DFT results

RPBE run on diffusion of the Ti vacancy along the coincidence interface of C54 TiSi2(001) with Si-terminated 3C-SiC(111), matched at 3:7 surface cells, rotated by 10.7°, SiC strained by 1.6% and 1%, with a the shortest axis and c the longest (remark: the same calculation in r2SCAN missed its lab check; an idealized interface; may depend on the cell's width) finished: segregation energy relative to the same defect in bulk TiSi2 (negative = favourable) = -1.93 eV
B2GP-PLYP-D3(BJ)//ωB97X-D3(BJ) run on process ZrOBr(g) + e⁻ → ZrBr(g) + O⁺(g) + 2e⁻ (remark: not checked against measurements; a ground state's spin is unsure) finished: thermochemical reaction threshold ΔE(0 K) = 21.70 eV
rev-vdW-DF2 run on Pt(111) (clean surface), ordered monolayer of the thiol C8H18S (R-SH → RS* + ½ H2, R = octyl), packing density 4.28 molecules/nm², 2 per supercell (remark: not checked against measurements) finished: average reaction energy per adsorbate (uncoated surface and gas as reference, negative = favourable) = -2.13 eV, SAM formation energy per area vs the unfunctionalized surface and gas-phase precursor (favorable when negative) = -9.1 eV/nm², bare-substrate work function = 5.99 eV
HSE06 run on diamond cubic Si, nearest-neighbor C_i–Sn_Si pair, charge state +1, total spin 1/2, point group approx. Cs (remark: sensitive to the k-mesh) finished: net spin magnetization summed over all C sites = 0.56 electrons, net spin magnetization summed over all Si sites = 0.45 electrons, net spin magnetization summed over all Sn sites = 0.00 electrons
RPBE on rescaled rev-vdW-DF2 geometries run on S in place of one W atom 3.1 Å below the Si-terminated tetragonal WSi2(112) surface, S relaxes off the site (remark: the same calculation in rev-vdW-DF2 missed its lab check on pure metals) finished: substitutional formation energy E_f (μ_S from gaseous H2S minus H2, μ_W from bulk solid W) = 3.82 eV, energy of the impurity at this site relative to the same kind of site 5.1 Å deep (negative means more stable here) = -0.79 eV
r2SCAN run on TiAl3 (I4/mmm) finished: ΔEf = -0.44 eV/atom; vs experimental value: TiAl3 (DO22, I4/mmm): formation enthalpy -146.4 kJ/mol (298 K)
LAK on r2SCAN geometries run on amorphous In-Ga-Zn oxide (In:Ga:Zn = 1:1:2), H atom (neighbours Zn at 1.68 Å (which has 3 O), Zn at 1.77 Å (3 O), In at 2.25 Å (4 O); nearest O at 2.73 and 2.90 Å) at an O vacancy holding one H (charge +1; as H on metal; the missing O was bonded to 1 In, 1 Ga and 2 Zn; nearest metals Zn at 2.0 Å, Zn at 2.0 Å, In at 2.2 Å, Ga at 2.5 Å and Zn at 3.4 Å) (remark: such values missed their lab check, which had only other elements; a learned potential made the glass) finished: electric quadrupole coupling constant C_Q of the ²H nucleus = -0.041 MHz, asymmetry parameter of the nuclear quadrupole interaction = 0.57
r2SCAN+rVV10 run on clean (0001) facet of α-Al2O3, etch step *OH + *OH → *O + H2O(g) (H2O forming from OH and a neighbouring OH; once the site has reacted with 2 HF), 1.37 nm² slab cell finished: Bader atomic charge of the reacting hydrogen atom in the transition-state structure = 0.66 e